Relaxed structures from a DFT study of Al on Zr's site near the interface of amorphous ZrO2 on amorphous Al2O3

They can include metastable forms and reference structures, such as a clean host or a free molecule. Learned potentials proposed many of the starting structures, and made any amorphous part.

A periodic cell (Al53O158Zr39, charge +1), relaxed in r2SCAN:
250
Lattice="11 0 0 0 11 0 0 0 23.5601" pbc="T T T"
O 0.715 4.5 0.106
Zr 0.027 6.532 0.172
Zr 1.113 9.46 0.311
Zr 4.607 2.232 0.423
O 2.312 0.134 0.495
O 9.598 3.077 0.506
O 3.847 5.346 0.483
O 6.978 7.166 0.533
Zr 8.095 1.784 0.799
O 9.909 8.172 0.989
Zr 7.941 8.853 1.007
Zr 4.421 9.985 1.024
O 1.389 7.61 1.447
O 4.324 7.718 1.427
O 8.518 10.906 1.381
O 0.834 1.913 1.617
O 7.448 4.917 1.587
O 6.235 9.763 1.751
Zr 5.395 5.728 1.905
O 4.299 1.019 1.983
O 4.99 3.621 2.035
Zr 10.981 3.767 2.145
O 10.201 5.76 2.087
O 0.587 9.924 2.256
O 6.924 1.59 2.573
O 3.188 9.798 2.644
Zr 2.012 0.575 2.733
Zr 10.633 8.116 2.928
O 1.638 4.253 3.025
O 8.476 8.925 3.071
Zr 2.96 7.847 3.223
Zr 8.334 5.324 3.383
O 3.932 6.069 3.367
O 6.669 6.657 3.37
Zr 7.415 10.746 3.373
Zr 5.155 2.319 3.597
O 9.527 3.571 3.619
O 1.21 6.993 3.947
O 3.248 1.578 4.096
O 6.983 3.924 4.233
O 9.002 0.695 4.257
O 9.449 6.947 4.339
O 0.947 0.716 4.451
O 6.08 9.593 4.456
Zr 2.693 4.855 4.567
O 4.43 3.848 4.735
O 10.985 9.008 4.822
Zr 7.488 7.931 4.864
Zr 8.35 2.501 5.058
O 3.42 8.36 5.106
O 6.431 1.509 5.186
Zr 10.375 10.785 5.527
O 1.74 3.333 5.663
O 7.579 5.988 5.717
O 8.535 9.526 5.683
Zr 0.165 7.128 5.784
Zr 2.306 1.357 5.957
Zr 5.862 4.755 5.995
O 1.743 5.837 6.131
Zr 4.775 9.402 6.133
O 4.141 0.37 6.239
O 10.097 1.952 6.31
O 4.272 5.96 6.446
O 10.277 5.403 6.52
O 6.46 8.274 6.618
O 7.848 3.507 6.743
O 1.28 10.827 6.773
O 4.902 3.265 7.2
Zr 5.766 1.353 7.319
Zr 0.768 4.106 7.277
O 1.071 8.017 7.39
O 7.798 0.762 7.518
O 9.909 10.409 7.548
Zr 8.489 5.359 7.585
Zr 7.854 9.528 7.634
Zr 2.956 6.878 7.663
O 8.898 7.559 7.935
O 5.836 10.329 7.941
O 1.676 2.327 8.01
O 6.45 5.308 7.981
O 3.772 8.725 7.955
Zr 9.489 1.6 8.213
Zr 0.72 9.812 8.43
O 10.072 3.692 8.521
O 1.667 5.414 8.54
O 4 1.002 8.819
O 6.271 2.354 9.067
Zr 5.228 4.152 9.058
Al 2.727 2.053 9.389
O 10.776 0.633 9.536
O 4.216 6.037 9.476
Zr 4.295 10.114 9.531
O 8.602 5.574 9.625
O 8.41 9.571 9.671
O 3.358 3.634 9.824
O 2.173 10.184 9.769
Zr 9.366 7.541 9.993
O 0.048 8.649 10.053
O 8.714 2.226 10.159
O 5.794 8.58 10.153
O 2.366 7.378 10.296
Zr 2.277 5.321 10.482
Zr 9.703 4.176 10.643
O 5.795 0.174 10.748
O 0.839 3.913 10.738
Zr 6.802 1.932 10.941
O 5.906 3.889 11.021
Zr 4.515 7.294 11.101
O 2.681 1.39 11.179
O 10.507 6.138 11.185
Zr 7.151 9.663 11.237
Zr 10.14 0.744 11.414
Zr 1.606 8.951 11.497
O 3.719 9.138 11.491
O 8.348 7.935 11.659
O 1.297 1.495 11.756
O 8.137 0.47 11.978
O 10.268 2.603 12.218
O 8.331 4.418 12.219
O 3.299 5.911 12.226
O 6.185 6.519 12.205
Al 6.589 4.791 12.324
O 10.95 10.117 12.302
Al 0.897 3.279 12.385
Al 10.757 6.338 12.93
O 6.563 2.203 12.988
O 1.169 7.456 13.018
Al 2.654 1.227 13.063
Al 7.505 7.382 13.168
O 6.876 9.142 13.217
O 0.585 4.798 13.31
O 2.1 10.474 13.418
O 2.263 2.971 13.508
O 4.244 0.691 13.678
Al 8.133 1.37 13.663
O 9.073 6.388 13.736
Al 2.755 6.614 13.809
O 9.776 0.682 13.96
O 6.655 4.643 14.09
O 3.579 8.2 14.137
Al 0.304 10.646 14.074
Al 8.443 4.587 14.193
Al 5.603 1.584 14.324
Al 3.608 10.024 14.4
O 8.727 2.854 14.509
O 4.392 5.86 14.664
O 6.973 0.501 14.767
Al 1.527 4.125 14.878
O 6.757 7.332 14.929
Al 6.838 9.728 14.889
O 0.922 1.229 14.985
Al 10.274 2.126 15.132
Al 4.906 7.526 15.193
Al 5.402 4.609 15.32
O 1.964 5.856 15.265
O 10.857 9.638 15.434
O 5.164 9.519 15.462
O 5.209 2.796 15.568
O 10.873 3.818 15.575
O 8.244 9.188 15.814
O 3.132 10.886 15.906
O 8.454 5.22 15.986
Al 8.223 7.306 16.067
Al 2.197 1.367 16.222
O 2.415 3.204 16.16
O 9.994 7.082 16.393
O 9.739 1.222 16.554
Al 10.265 5.199 16.648
Al 9.343 10.422 16.552
Al 0.064 8.446 16.721
O 4.288 7.334 16.848
Al 2.302 6.276 17.007
O 5.855 4.885 17.061
Al 4.349 10.319 17.169
Al 5.524 2.385 17.341
O 1.642 7.934 17.352
O 7.269 2.856 17.525
Al 7.642 4.677 17.514
O 5.341 0.707 17.569
O 0.737 5.537 17.569
O 7.358 7.142 17.647
Al 8.553 1.679 17.749
O 8.023 0.01 17.763
O 10.331 9.675 17.838
O 2.451 1.552 17.926
Al 2.525 3.394 17.966
Al 5.609 7.602 17.978
O 9.582 4.388 18.129
O 3.188 5.17 18.091
O 5.515 9.32 18.164
O 2.962 10.088 18.362
O 4.394 3.144 18.566
Al 4.895 4.957 18.629
Al 6.83 10.298 18.817
Al 2.136 8.674 18.881
O 1.144 3.55 19.13
Al 0.141 5.059 19.237
O 9.146 2.058 19.332
O 7.604 5.129 19.26
O 5.307 6.568 19.336
Al 2.652 0.514 19.433
Al 8.021 6.992 19.419
Al 10.669 10.37 19.433
O 9.748 6.881 19.645
O 7.641 8.889 19.614
O 0.827 0.632 19.724
Al 8.797 3.842 19.781
O 0.689 8.995 19.858
O 1.105 6.228 20.234
O 3.044 7.912 20.16
O 6.673 0.432 20.253
Al 0.947 2.305 20.371
O 5.312 4.415 20.428
O 2.707 2.003 20.464
Al 3.938 3.21 20.579
Al 0.005 7.564 20.617
O 9.421 10.775 20.581
Al 8.24 1.269 20.7
O 10.235 4.244 20.741
O 3.712 10.641 20.742
O 7.803 3.023 21.032
Al 2.688 6.306 21.014
Al 5.77 6.063 21.11
O 7.273 7.004 21.125
O 2.953 4.53 21.349
Al 7.224 8.741 21.314
Al 3.953 8.902 21.345
Al 5.249 0.295 21.428
O 5.026 2.216 21.59
O 5.64 9.382 21.658
Al 6.349 3.445 21.823
O 4.378 6.935 21.882
O 0.403 2.394 22.078
O 0.095 8.074 22.324
Al 9.467 10.618 22.335
O 8.408 1.007 22.482
Al 10.319 3.846 22.541
O 6.425 5.061 22.52
O 8.336 9.28 22.57
O 2.02 6.389 22.739
O 9.393 5.495 22.938
O 3.142 8.878 23.033
Al 2.49 4.537 23.12
O 0.019 10.942 23.05
O 5.085 0.343 23.216
Al 1.244 1.517 23.448
O 2.735 2.764 23.427
O 6.541 2.712 23.498
Al 7.731 5.667 23.523
Al 3.524 7.073 23.506

A periodic cell (Al53O158Zr39, charge -1), relaxed in r2SCAN:
250
Lattice="11 0 0 0 11 0 0 0 23.5601" pbc="T T T"
O 0.698 4.496 0.135
Zr 0.011 6.551 0.149
Al 3.267 7.126 0.084
Zr 4.616 2.242 0.425
Zr 1.103 9.457 0.415
O 9.6 3.069 0.519
O 3.714 5.397 0.543
O 7.078 7.231 0.542
O 2.303 0.137 0.595
Zr 8.116 1.758 0.839
O 10.095 8.278 1.049
Zr 8.029 8.912 1.063
Zr 4.475 9.966 1.056
O 1.661 7.523 1.266
O 4.369 7.763 1.413
O 8.62 10.911 1.401
O 7.42 4.96 1.617
O 0.852 1.932 1.68
O 6.31 9.818 1.77
Zr 5.32 5.785 1.898
O 4.321 1.072 2.004
O 4.995 3.66 1.994
O 10.222 5.852 2.106
Zr 10.991 3.796 2.158
O 0.779 9.755 2.429
O 6.941 1.566 2.588
O 3.34 9.864 2.726
Zr 2.12 0.613 2.807
O 1.577 4.271 3.136
Zr 10.617 8.004 3.068
O 8.486 8.889 3.108
Zr 2.927 7.926 3.271
Zr 8.264 5.302 3.431
O 3.873 6.137 3.361
O 6.593 6.644 3.422
Zr 7.408 10.734 3.521
Zr 5.183 2.391 3.591
O 9.493 3.586 3.579
O 1.219 7.007 3.946
O 3.294 1.661 4.138
O 9.101 0.732 4.167
O 6.948 3.869 4.251
O 9.383 6.907 4.398
O 1.045 0.709 4.516
O 6.03 9.469 4.455
Zr 2.631 4.978 4.644
O 4.411 3.966 4.654
Zr 7.459 7.912 4.882
Zr 8.388 2.475 5.032
O 10.87 8.922 4.978
O 6.519 1.385 5.119
O 3.368 8.365 5.167
Zr 10.422 10.815 5.505
O 8.388 9.716 5.562
O 7.562 5.914 5.689
O 1.887 3.358 5.767
Zr 5.776 4.825 5.978
O 4.215 0.299 6.063
Zr 2.402 1.351 6.088
Zr 10.935 7.116 6.091
O 1.643 5.907 6.235
Zr 4.754 9.346 6.206
O 10.09 1.916 6.286
O 10.262 5.135 6.353
O 4.192 5.993 6.47
O 6.532 8.247 6.682
O 7.876 3.377 6.774
O 1.288 10.846 6.816
O 4.891 3.274 7.102
Zr 5.717 1.355 7.264
Zr 0.815 4.088 7.34
Zr 8.531 5.224 7.527
O 1.086 8.08 7.494
O 9.866 10.422 7.489
O 7.749 0.802 7.595
O 9.36 7.33 7.619
Zr 7.802 9.692 7.552
Zr 2.881 6.944 7.772
O 6.461 5.269 7.939
O 5.817 10.352 7.91
O 3.759 8.757 8.037
O 1.62 2.305 8.109
Zr 9.461 1.666 8.212
O 3.855 0.959 8.444
O 10.076 3.716 8.517
Zr 0.66 9.877 8.484
O 1.574 5.458 8.629
Zr 5.181 4.176 9.026
O 6.034 2.306 9.075
O 10.63 0.611 9.547
Al 2.802 1.979 9.459
O 8.579 5.596 9.546
O 4.189 6.049 9.463
O 8.351 9.315 9.49
Zr 4.227 10.302 9.677
O 3.317 3.65 9.765
O 2.083 10.223 9.825
Zr 9.405 7.467 9.917
O 8.552 2.377 10.026
O 0.018 8.648 10.065
O 5.734 8.647 10.196
O 2.342 7.36 10.328
Zr 2.244 5.264 10.548
O 5.901 0.152 10.651
Zr 9.675 4.165 10.657
O 0.817 3.842 10.764
Zr 6.758 1.967 10.908
O 3.394 1.192 10.963
O 5.898 3.959 10.967
Zr 4.464 7.339 11.072
O 10.513 6.122 11.169
Zr 7.215 9.639 11.174
Zr 10.234 0.732 11.508
Zr 1.556 8.947 11.547
O 3.661 9.168 11.512
O 8.377 7.89 11.589
O 8.146 0.493 11.909
O 1.068 1.361 12.049
O 10.048 2.707 12.129
O 8.282 4.541 12.207
O 3.318 5.907 12.234
O 6.151 6.577 12.202
Al 6.542 4.851 12.3
Al 0.803 3.124 12.398
O 10.878 10.005 12.367
Al 2.761 1.174 12.637
Al 10.761 6.297 12.927
O 6.561 2.237 12.951
O 1.175 7.401 13.03
Al 7.53 7.39 13.127
O 6.949 9.156 13.167
O 0.53 4.727 13.297
O 2.299 2.963 13.425
O 2.106 10.42 13.372
O 4.259 0.655 13.612
Al 8.149 1.421 13.6
O 9.088 6.417 13.743
Al 2.778 6.612 13.814
O 9.802 0.746 13.909
O 6.632 4.666 14.072
O 3.594 8.205 14.136
Al 0.362 10.71 14.063
Al 8.422 4.613 14.152
Al 5.59 1.576 14.267
Al 3.606 10.052 14.345
O 8.723 2.891 14.502
O 6.994 0.52 14.706
O 4.395 5.879 14.682
Al 1.554 4.078 14.807
Al 6.866 9.747 14.84
O 6.777 7.35 14.904
O 0.877 1.233 15.079
Al 10.263 2.138 15.155
O 1.962 5.827 15.239
Al 4.929 7.552 15.185
Al 5.392 4.608 15.307
O 5.201 9.528 15.438
O 10.857 9.675 15.421
O 5.218 2.794 15.533
O 10.901 3.805 15.591
O 8.249 9.203 15.802
O 3.155 10.881 15.876
O 8.46 5.228 15.977
O 2.461 3.215 16.133
Al 8.23 7.317 16.054
Al 2.24 1.377 16.173
O 10.005 7.092 16.389
O 9.662 1.222 16.538
Al 9.351 10.422 16.54
Al 10.276 5.192 16.627
Al 0.078 8.465 16.686
O 4.319 7.365 16.846
Al 2.288 6.254 16.978
O 5.859 4.881 17.051
Al 4.374 10.317 17.132
Al 5.514 2.4 17.308
O 1.648 7.924 17.326
O 5.322 0.73 17.534
O 7.258 2.853 17.513
Al 7.65 4.665 17.495
O 0.742 5.519 17.557
O 7.366 7.161 17.649
Al 8.508 1.652 17.759
O 10.345 9.682 17.828
O 8.024 10.974 17.802
O 2.479 1.555 17.898
Al 2.538 3.393 17.942
Al 5.621 7.621 17.985
O 9.597 4.383 18.128
O 3.203 5.176 18.07
O 5.535 9.34 18.174
O 2.977 10.079 18.334
O 4.412 3.16 18.575
Al 4.913 4.972 18.63
Al 2.154 8.663 18.859
Al 6.861 10.258 18.875
O 1.168 3.535 19.132
Al 0.156 5.035 19.218
O 7.604 5.115 19.239
O 9.11 2.061 19.333
O 5.32 6.581 19.349
Al 2.682 0.506 19.402
Al 7.996 6.967 19.44
Al 10.691 10.37 19.425
O 0.853 0.632 19.716
O 9.723 6.875 19.661
O 7.634 8.854 19.681
Al 8.803 3.845 19.781
O 0.702 8.986 19.837
O 3.056 7.91 20.146
O 1.118 6.234 20.168
O 6.684 0.421 20.281
Al 0.991 2.295 20.387
O 2.745 1.985 20.452
O 5.333 4.431 20.45
Al 3.967 3.206 20.566
Al 0.008 7.554 20.592
O 9.45 10.785 20.583
Al 8.245 1.274 20.725
O 10.249 4.237 20.744
O 3.733 10.619 20.73
Al 2.688 6.303 20.997
O 7.826 3.047 21.068
Al 5.707 6.079 21.177
O 7.251 6.958 21.167
O 2.965 4.513 21.335
Al 5.248 0.279 21.442
Al 7.227 8.697 21.389
Al 3.944 8.87 21.383
O 5.048 2.219 21.594
O 5.641 9.359 21.706
Al 6.362 3.456 21.857
O 4.305 6.942 21.933
O 0.425 2.39 22.094
O 0.039 8.059 22.297
Al 9.501 10.616 22.337
O 8.43 0.997 22.495
Al 10.314 3.833 22.553
O 6.358 5.067 22.602
O 1.93 6.341 22.647
O 8.377 9.276 22.59
O 9.377 5.48 22.955
O 3.086 8.916 23.039
Al 2.462 4.536 23.103
O 0.038 10.946 23.092
O 5.063 0.342 23.225
O 2.734 2.763 23.434
Al 1.242 1.513 23.505
O 6.564 2.688 23.511
Al 7.716 5.686 23.551

A periodic cell (Al53O158Zr39, charge -1), relaxed in r2SCAN:
250
Lattice="11 0 0 0 11 0 0 0 23.5601" pbc="T T T"
O 0.697 4.489 0.145
Al 3.268 7.115 0.09
Zr 0.007 6.542 0.159
Zr 4.607 2.221 0.434
Zr 1.095 9.449 0.411
O 9.595 3.066 0.525
O 3.71 5.38 0.545
O 7.092 7.236 0.507
O 2.293 0.127 0.594
Zr 8.111 1.758 0.839
O 10.091 8.269 1.048
Zr 8.027 8.905 1.061
Zr 4.465 9.956 1.068
O 1.659 7.523 1.269
O 4.363 7.735 1.431
O 8.612 10.91 1.4
O 7.408 4.951 1.604
O 0.847 1.927 1.677
O 6.304 9.806 1.76
Zr 5.31 5.742 1.905
O 4.312 1.038 2.007
O 4.973 3.629 2.015
O 10.215 5.84 2.108
Zr 10.995 3.79 2.178
O 0.741 9.781 2.412
O 6.931 1.557 2.583
O 3.309 9.83 2.731
Zr 2.079 0.582 2.802
Zr 10.61 8.012 3.072
O 8.478 8.888 3.107
O 1.578 4.261 3.163
Zr 2.943 7.882 3.275
Zr 8.259 5.295 3.42
O 3.889 6.083 3.384
O 6.604 6.656 3.386
Zr 7.415 10.734 3.51
Zr 5.174 2.334 3.607
O 9.48 3.577 3.581
O 1.215 7.034 3.927
O 9.091 0.733 4.148
O 3.284 1.583 4.15
O 6.927 3.868 4.222
O 9.365 6.902 4.394
O 5.998 9.484 4.426
O 0.992 0.729 4.502
O 4.406 3.865 4.719
Zr 2.66 4.934 4.684
Zr 7.437 7.897 4.865
Zr 8.358 2.464 5.033
O 10.84 8.924 4.972
O 6.502 1.366 5.127
O 3.391 8.326 5.185
Zr 10.389 10.816 5.507
O 8.355 9.729 5.555
O 7.524 5.92 5.687
O 1.827 3.349 5.791
Zr 5.819 4.716 6.009
Zr 2.35 1.368 6.068
Zr 10.907 7.108 6.094
Zr 4.767 9.405 6.138
O 4.157 0.367 6.237
O 1.619 5.904 6.194
O 10.001 1.9 6.304
O 10.238 5.137 6.359
O 4.167 5.885 6.441
O 7.712 3.422 6.72
O 6.502 8.258 6.65
O 1.267 10.852 6.801
O 4.835 3.236 7.211
Zr 5.712 1.383 7.449
Zr 0.785 4.059 7.397
Zr 8.509 5.222 7.538
O 1.085 8.082 7.464
O 9.867 10.373 7.484
O 9.336 7.322 7.618
Zr 7.803 9.666 7.553
O 7.738 0.781 7.676
Zr 2.882 6.912 7.669
O 5.799 10.319 7.888
O 6.426 5.27 7.978
O 3.768 8.731 7.961
O 1.601 2.291 8.173
Zr 9.472 1.605 8.288
O 9.975 3.712 8.445
Zr 0.688 9.882 8.484
O 1.557 5.512 8.581
O 3.916 0.985 8.795
Zr 5.105 4.212 9.068
O 6.181 2.407 9.195
O 4.129 6.074 9.441
O 10.67 0.505 9.534
O 8.379 9.295 9.484
Zr 4.262 10.078 9.523
O 8.59 5.591 9.567
Al 2.634 1.958 9.745
O 3.215 3.683 9.842
O 2.156 10.296 9.829
Zr 9.447 7.466 9.929
O 0.055 8.674 10.066
O 8.861 2.251 10.172
O 5.806 8.498 10.158
O 2.346 7.439 10.326
Zr 2.163 5.382 10.529
O 0.7 3.972 10.637
O 5.876 10.957 10.55
Zr 9.604 4.116 10.653
Zr 5.91 1.865 11.129
O 5.714 4.039 11.06
Zr 4.507 7.306 11.095
O 10.548 6.179 11.164
Zr 7.269 9.622 11.173
O 1.52 1.611 11.342
O 3.957 1.63 11.327
Zr 10.149 0.868 11.443
Zr 1.595 9.015 11.532
O 3.728 9.168 11.488
O 8.429 7.89 11.616
O 8.127 0.44 11.936
Al 0.97 3.188 12.225
O 8.287 4.484 12.222
O 3.298 5.939 12.237
O 6.194 6.578 12.234
O 10.287 2.686 12.286
Al 6.551 4.847 12.322
O 10.965 10.191 12.29
Al 2.848 1.268 12.688
Al 10.8 6.322 12.907
O 6.51 2.214 13.038
O 1.165 7.493 13.039
Al 7.56 7.39 13.143
O 0.736 4.802 13.181
O 6.957 9.146 13.176
O 2.13 10.572 13.314
O 2.233 2.854 13.457
Al 8.106 1.374 13.578
O 4.291 0.664 13.748
O 9.125 6.375 13.738
Al 2.746 6.642 13.808
O 9.772 0.729 13.905
O 6.639 4.682 14.092
O 3.557 8.241 14.147
Al 0.33 10.726 14.054
Al 8.428 4.596 14.169
Al 5.611 1.567 14.427
Al 3.584 10.076 14.366
O 8.67 2.862 14.482
O 4.389 5.916 14.692
O 7.015 0.496 14.762
Al 1.526 4.088 14.773
O 6.781 7.37 14.926
Al 6.863 9.72 14.853
O 0.838 1.227 15.074
Al 10.23 2.147 15.091
O 1.949 5.839 15.238
Al 4.909 7.586 15.197
Al 5.401 4.66 15.325
O 10.857 9.659 15.385
O 10.84 3.866 15.471
O 5.19 9.53 15.451
O 5.199 2.859 15.576
O 8.253 9.204 15.824
O 3.067 10.823 15.904
O 8.438 5.234 15.99
O 2.388 3.208 16.126
Al 8.218 7.33 16.088
Al 2.195 1.357 16.181
O 9.993 7.099 16.399
O 9.647 1.253 16.52
Al 9.341 10.451 16.529
Al 10.25 5.198 16.611
Al 0.07 8.475 16.674
O 4.321 7.405 16.865
Al 2.251 6.248 16.975
O 5.856 4.914 17.077
Al 4.356 10.303 17.132
Al 5.489 2.427 17.332
O 1.63 7.919 17.332
O 5.269 0.757 17.417
O 7.236 2.859 17.538
Al 7.642 4.666 17.512
O 0.717 5.499 17.545
O 7.363 7.177 17.679
Al 8.503 1.67 17.756
O 10.355 9.713 17.805
O 8.024 10.987 17.81
O 2.458 1.553 17.901
Al 2.508 3.393 17.934
Al 5.619 7.643 18.008
O 9.577 4.368 18.112
O 3.187 5.179 18.051
O 5.553 9.37 18.197
O 2.978 10.073 18.357
O 4.385 3.169 18.586
Al 4.888 4.989 18.636
Al 2.143 8.657 18.864
Al 6.909 10.231 18.903
O 1.15 3.539 19.133
Al 0.134 5.043 19.22
O 9.108 2.061 19.335
O 7.605 5.117 19.254
Al 2.669 0.505 19.412
O 5.301 6.592 19.363
Al 10.682 10.374 19.419
Al 8.007 6.953 19.455
O 0.843 0.631 19.723
O 9.738 6.837 19.656
O 7.673 8.839 19.706
Al 8.796 3.838 19.786
O 0.68 8.981 19.827
O 1.123 6.229 20.162
O 3.04 7.914 20.162
O 6.68 0.418 20.275
Al 0.978 2.299 20.388
O 5.322 4.432 20.448
O 2.731 1.987 20.454
Al 3.957 3.203 20.565
Al 0.01 7.545 20.594
O 9.441 10.788 20.577
Al 8.239 1.276 20.724
O 10.241 4.231 20.747
O 3.722 10.62 20.744
Al 2.684 6.3 21.007
O 7.811 3.042 21.065
Al 5.7 6.073 21.181
O 7.251 6.944 21.172
O 2.958 4.509 21.338
Al 5.244 0.273 21.442
Al 7.23 8.68 21.409
Al 3.939 8.87 21.39
O 5.04 2.211 21.588
O 5.643 9.352 21.689
Al 6.349 3.448 21.86
O 4.301 6.936 21.941
O 0.418 2.389 22.097
O 0.039 8.049 22.297
Al 9.498 10.62 22.332
O 8.427 1 22.493
Al 10.31 3.829 22.562
O 6.349 5.058 22.602
O 8.382 9.279 22.591
O 1.926 6.333 22.655
O 9.376 5.473 22.953
Al 2.457 4.524 23.106
O 3.093 8.908 23.051
O 0.037 10.942 23.081
O 5.055 0.326 23.226
O 2.731 2.751 23.432
Al 1.237 1.507 23.503
O 6.549 2.679 23.513
Al 7.712 5.681 23.541
